DFT results

formula  case  functional  result
an isolated pair of neutral Co and Os atoms  lowest electronic state found  scalar-relativistic r2SCAN  HOMO energy at 0.8 Å -4.75 eV; HOMO energy at 0.9 Å -4.65 eV; HOMO energy at 1 Å -4.52 eV; HOMO energy at 1.1 Å -3.91 eV; HOMO energy at 1.2 Å -3.96 eV; HOMO energy at 1.3 Å -4.01 eV
isolated neutral N–Bi diatomic system  lowest-energy electronic solution found  scalar-relativistic r2SCAN  HOMO energy at 0.5 Å -2.31 eV; HOMO energy at 0.6 Å -2.80 eV; HOMO energy at 0.7 Å -1.75 eV; HOMO energy at 0.8 Å -2.29 eV; HOMO energy at 0.9 Å -2.65 eV; HOMO energy at 1 Å -2.86 eV
isolated neutral Li–Cl diatomic system  lowest-energy electronic solution found  scalar-relativistic r2SCAN  HOMO energy at 1.2 Å -5.61 eV; HOMO energy at 1.3 Å -6.22 eV; HOMO energy at 1.4 Å -6.61 eV; HOMO energy at 1.5 Å -6.84 eV
isolated neutral Ca–Tl diatomic system  lowest-energy electronic solution found  scalar-relativistic r2SCAN  HOMO energy at 1.3 Å -3.07 eV; HOMO energy at 1.4 Å -3.52 eV; HOMO energy at 1.5 Å -3.56 eV; HOMO energy at 1.6 Å -3.58 eV; HOMO energy at 1.8 Å -3.61 eV; HOMO energy at 2 Å -3.68 eV
isolated neutral Zn–Te diatomic system  lowest-energy electronic solution found  scalar-relativistic r2SCAN  HOMO energy at 0.3 Å -3.52 eV; HOMO energy at 0.35 Å -3.58 eV; HOMO energy at 0.4 Å -4.13 eV; HOMO energy at 0.45 Å -2.23 eV; HOMO energy at 0.5 Å -2.92 eV; HOMO energy at 0.6 Å -1.81 eV
isolated neutral Be–Si diatomic system  lowest-energy electronic solution found  scalar-relativistic r2SCAN  HOMO energy at 0.25 Å -8.62 eV; HOMO energy at 0.3 Å -6.35 eV; HOMO energy at 0.35 Å -6.16 eV; HOMO energy at 0.4 Å -6.24 eV; HOMO energy at 0.45 Å -6.39 eV; HOMO energy at 0.5 Å -6.55 eV
isolated neutral B–Zn diatomic system  lowest-energy electronic solution found  scalar-relativistic r2SCAN  HOMO energy at 0.1 Å -6.96 eV; HOMO energy at 0.125 Å -6.79 eV; HOMO energy at 0.15 Å -6.53 eV; HOMO energy at 0.2 Å -6.15 eV; HOMO energy at 0.25 Å -6.08 eV; HOMO energy at 0.3 Å -6.10 eV
isolated neutral Mg–Hg diatomic system  lowest-energy electronic solution found  scalar-relativistic r2SCAN  HOMO energy at 1.2 Å -4.22 eV; HOMO energy at 1.3 Å -3.94 eV; HOMO energy at 1.4 Å -3.75 eV; HOMO energy at 1.5 Å -3.62 eV; HOMO energy at 1.6 Å -3.83 eV; HOMO energy at 1.8 Å -3.90 eV
isolated neutral Be–Na diatomic system  lowest-energy electronic solution found  scalar-relativistic r2SCAN  HOMO energy at 1.2 Å -3.52 eV; HOMO energy at 1.3 Å -3.45 eV; HOMO energy at 1.4 Å -3.33 eV; HOMO energy at 1.5 Å -3.19 eV; HOMO energy at 1.6 Å -3.04 eV; HOMO energy at 1.8 Å -2.76 eV
isolated neutral P–Sc diatomic system  lowest-energy electronic solution found  scalar-relativistic r2SCAN  HOMO energy at 1.6 Å -3.59 eV; HOMO energy at 1.8 Å -4.00 eV; HOMO energy at 2 Å -4.40 eV
an isolated pair of neutral Ar and V atoms  lowest electronic state found  scalar-relativistic r2SCAN  HOMO energy at 1.1 Å -4.07 eV; HOMO energy at 1.2 Å -3.77 eV; HOMO energy at 1.3 Å -3.51 eV; HOMO energy at 1.4 Å -3.28 eV; HOMO energy at 1.5 Å -3.02 eV; HOMO energy at 1.6 Å -2.83 eV
an isolated pair of neutral Sc and Ba atoms  lowest electronic state found  scalar-relativistic r2SCAN  HOMO energy at 0.6 Å -3.38 eV; HOMO energy at 0.7 Å -2.40 eV; HOMO energy at 0.8 Å -3.28 eV; HOMO energy at 0.9 Å -3.31 eV; HOMO energy at 1 Å -3.31 eV; HOMO energy at 1.1 Å -3.25 eV
isolated neutral Cr–Te diatomic system  lowest-energy electronic solution found  scalar-relativistic r2SCAN  HOMO energy at 0.7 Å -4.37 eV; HOMO energy at 0.8 Å -4.60 eV; HOMO energy at 0.9 Å -5.81 eV; HOMO energy at 1 Å -5.12 eV; HOMO energy at 1.1 Å -5.27 eV; HOMO energy at 1.2 Å -4.26 eV
isolated neutral Sr–Sb diatomic system  lowest-energy electronic solution found  scalar-relativistic r2SCAN  HOMO energy at 0.7 Å -4.16 eV; HOMO energy at 0.8 Å -3.73 eV; HOMO energy at 0.9 Å -3.60 eV; HOMO energy at 1 Å -3.45 eV; HOMO energy at 1.1 Å -3.16 eV; HOMO energy at 1.2 Å -2.77 eV
isolated neutral Be–Pd diatomic system  lowest-energy electronic solution found  scalar-relativistic r2SCAN  HOMO energy at 0.4 Å -4.15 eV; HOMO energy at 0.45 Å -4.10 eV; HOMO energy at 0.5 Å -4.06 eV; HOMO energy at 0.6 Å -3.95 eV; HOMO energy at 0.7 Å -3.73 eV; HOMO energy at 0.8 Å -3.43 eV
isolated neutral Be–K diatomic system  lowest-energy electronic solution found  scalar-relativistic r2SCAN  HOMO energy at 2.2 Å -2.28 eV; HOMO energy at 2.4 Å -2.11 eV; HOMO energy at 2.6 Å -2.54 eV; HOMO energy at 2.8 Å -2.57 eV; HOMO energy at 3 Å -2.60 eV
isolated neutral K–Sb diatomic system  lowest-energy electronic solution found  scalar-relativistic r2SCAN  HOMO energy at 0.6 Å -3.79 eV; HOMO energy at 0.7 Å -3.80 eV; HOMO energy at 0.8 Å -3.11 eV; HOMO energy at 0.9 Å -3.60 eV; HOMO energy at 1 Å -4.26 eV; HOMO energy at 1.1 Å -4.16 eV
isolated neutral Rb–W diatomic system  lowest-energy electronic solution found  scalar-relativistic r2SCAN  HOMO energy at 2.4 Å -3.23 eV; HOMO energy at 2.6 Å -3.13 eV; HOMO energy at 2.8 Å -3.07 eV
isolated neutral In–Os diatomic system  lowest-energy electronic solution found  scalar-relativistic r2SCAN  HOMO energy at 0.4 Å -4.79 eV; HOMO energy at 0.45 Å -4.94 eV; HOMO energy at 0.5 Å -4.72 eV; HOMO energy at 0.6 Å -6.06 eV; HOMO energy at 0.7 Å -5.97 eV; HOMO energy at 0.8 Å -6.00 eV
isolated neutral Zn–Ru diatomic system  lowest-energy electronic solution found  scalar-relativistic r2SCAN  HOMO energy at 0.7 Å -4.71 eV; HOMO energy at 0.8 Å -4.75 eV; HOMO energy at 0.9 Å -4.80 eV; HOMO energy at 1 Å -4.86 eV; HOMO energy at 1.1 Å -4.95 eV; HOMO energy at 1.2 Å -5.04 eV
an isolated pair of neutral Si and Cr atoms  lowest electronic state found  scalar-relativistic r2SCAN  HOMO energy at 1 Å -2.89 eV; HOMO energy at 1.1 Å -3.22 eV; HOMO energy at 1.2 Å -3.65 eV; HOMO energy at 1.3 Å -3.95 eV; HOMO energy at 1.4 Å -4.20 eV; HOMO energy at 1.5 Å -4.41 eV
isolated neutral Si–S diatomic system  lowest-energy electronic solution found  scalar-relativistic r2SCAN  HOMO energy at 1.5 Å -6.41 eV; HOMO energy at 1.6 Å -6.66 eV
isolated neutral Ar–Rb diatomic system  lowest-energy electronic solution found  scalar-relativistic r2SCAN  HOMO energy at 0.5 Å -4.43 eV; HOMO energy at 0.6 Å -4.47 eV; HOMO energy at 0.7 Å -4.59 eV; HOMO energy at 0.8 Å -3.08 eV; HOMO energy at 0.9 Å -2.03 eV; HOMO energy at 1 Å -3.05 eV
an isolated pair of neutral Ar and K atoms  lowest electronic state found  scalar-relativistic r2SCAN  HOMO energy at 0.45 Å -1.54 eV; HOMO energy at 0.5 Å -2.14 eV; HOMO energy at 0.6 Å -3.86 eV; HOMO energy at 0.7 Å -4.97 eV; HOMO energy at 0.8 Å -3.55 eV; HOMO energy at 0.9 Å -2.99 eV
isolated neutral He–Ga diatomic system  lowest-energy electronic solution found  scalar-relativistic r2SCAN  HOMO energy at 0.7 Å -4.44 eV; HOMO energy at 0.8 Å -4.19 eV; HOMO energy at 0.9 Å -4.01 eV; HOMO energy at 1 Å -3.85 eV; HOMO energy at 1.1 Å -3.71 eV; HOMO energy at 1.2 Å -3.59 eV
isolated neutral F–K diatomic system  lowest-energy electronic solution found  scalar-relativistic r2SCAN  HOMO energy at 0.125 Å -3.80 eV; HOMO energy at 0.15 Å -4.02 eV; HOMO energy at 0.2 Å -4.30 eV; HOMO energy at 0.25 Å -4.40 eV; HOMO energy at 0.3 Å -4.43 eV; HOMO energy at 0.35 Å -4.62 eV
an isolated pair of neutral Al and Hg atoms  lowest electronic state found  scalar-relativistic r2SCAN  HOMO energy at 0.25 Å -3.71 eV; HOMO energy at 0.3 Å -4.81 eV; HOMO energy at 0.35 Å -5.79 eV; HOMO energy at 0.4 Å -5.72 eV; HOMO energy at 0.45 Å -6.26 eV; HOMO energy at 0.5 Å -6.67 eV
isolated neutral Nb–Tl diatomic system  lowest-energy electronic solution found  scalar-relativistic r2SCAN  HOMO energy at 2.4 Å -3.65 eV; HOMO energy at 2.6 Å -3.53 eV
isolated neutral Se–Ir diatomic system  lowest-energy electronic solution found  scalar-relativistic r2SCAN  HOMO energy at 0.8 Å -4.79 eV; HOMO energy at 0.9 Å -4.86 eV; HOMO energy at 1 Å -5.02 eV; HOMO energy at 1.1 Å -4.95 eV; HOMO energy at 1.2 Å -4.40 eV; HOMO energy at 1.3 Å -4.31 eV
an isolated pair of neutral Ru and Pb atoms  lowest electronic state found  scalar-relativistic r2SCAN  HOMO energy at 0.4 Å -4.08 eV; HOMO energy at 0.45 Å -4.07 eV; HOMO energy at 0.5 Å -5.31 eV; HOMO energy at 0.6 Å -4.57 eV; HOMO energy at 0.7 Å -4.80 eV; HOMO energy at 0.8 Å -4.91 eV
isolated neutral Rb–Cd diatomic system  lowest-energy electronic solution found  scalar-relativistic r2SCAN  HOMO energy at 3.5 Å -2.46 eV
isolated neutral He–Pb diatomic system  lowest-energy electronic solution found  scalar-relativistic r2SCAN  HOMO energy at 2.4 Å -4.18 eV; HOMO energy at 2.6 Å -4.19 eV